DFT results

When the (01-18) facet of lead sesquioxide (Pb2O3) (R-3, rhombohedral) (top layer Pb, then half a layer of O, half a layer of O, Pb, half a layer of O, Pb, half a layer of O, Pb, 2 O and Pb) is calculated with r2SCAN meta-GGA, the outward shift δz of outer Pb atoms with respect to mid-slab is -2.58 Å. When the (110) facet of Y4GeO8 (Pnma, orthorhombic) (top layer YO, then O) is calculated with r2SCAN meta-GGA, the outward shift δz of outer O atoms with respect to mid-slab is -0.29 Å and the outward shift δz of outer Y atoms with respect to mid-slab is -0.15 Å. When the (110) facet of MgAgAs-type ErPtSb (top layer ErPtSb, then ErPtSb) is calculated with r2SCAN meta-GGA, the outward shift δz of outer Er atoms with respect to mid-slab is -0.04 Å, the outward shift δz of outer Pt atoms with respect to mid-slab is -0.21 Å and the outward shift δz of outer Sb atoms with respect to mid-slab is 0.15 Å. When the (010) facet of Sr2ZnBi2 (Ibam, orthorhombic) (top layer Sr, then Bi) is calculated with r²SCAN+rVV10, the outward shift δz of outer Sr atoms with respect to mid-slab is -0.11 Å. When the (10-11) facet of La3SnO6 (R-3, rhombohedral) (top layer half a layer of Sn, then O) is calculated with r2SCAN meta-GGA, the outward shift δz of outer Sn atoms with respect to mid-slab is -0.20 Å. We ran r2SCAN meta-GGA on the (001) facet of LaRhSn2 (Cmcm, orthorhombic) (top layer half a layer of LaSn2, then Sn) and found that its outward shift δz of outer La atoms with respect to mid-slab is -0.17 Å. We ran r²SCAN+rVV10 on the (110) facet of ordered InSb0.5P0.5 (I-42d, tetragonal) (top layer In, then SbP) and found that its outward shift δz of outer In atoms with respect to mid-slab is -0.56 Å. We ran r2SCAN meta-GGA on the (110) surface of In2Ti2O7 (C2/m) (ending in O over O and In) and found that its outward shift δz of outer O atoms with respect to mid-slab is -0.03 Å. When the (310) facet of V8Ru (I4/mmm, tetragonal) (top layer 3 V, then V2Ru) is calculated with r2SCAN meta-GGA, the outward shift δz of outer V atoms with respect to mid-slab is -0.21 Å. When the (01-1) facet of Sn2H3CPO3Cl2 (P-1, triclinic) (top layer SnH, then Cl) is calculated with r²SCAN+rVV10, the outward shift δz of outer H atoms with respect to mid-slab is 0.08 Å and the outward shift δz of outer Sn atoms with respect to mid-slab is -0.10 Å. When the (10-14) facet of dolomite-type CaCo(CO3)2 (top layer O, then O and C) is calculated with r²SCAN+U, the outward shift δz of outer O atoms with respect to mid-slab is -0.12 Å. When the (100) facet of Cr3Ga (Pm-3n, cubic) (top layer half a layer of Cr, then Cr2Ga) is calculated with r2SCAN meta-GGA, the outward shift δz of outer Cr atoms with respect to mid-slab is -0.04 Å.